Zr2CuAs4 (space group P-4m2) was studied in PBEsol, where its heat of formation equals -0.75 eV atom⁻¹.
Within LDA, ordered Mg0.2Cd0.2Zn0.6Te (space group R3m, no. 160) (remark: doubtful: it includes the strain energy of another functional's geometry) is found to have a heat of formation of -0.44 eV atom⁻¹.
Within LDA, Ir2 Si2 W1 (space group P-3m1, no. 164) is found to have a heat of formation of -0.21 eV atom⁻¹.
Ga6 N1 P1 Sb4 (space group C222, no. 21) was studied in r2SCAN, where its heat of formation equals -0.11 eV atom⁻¹.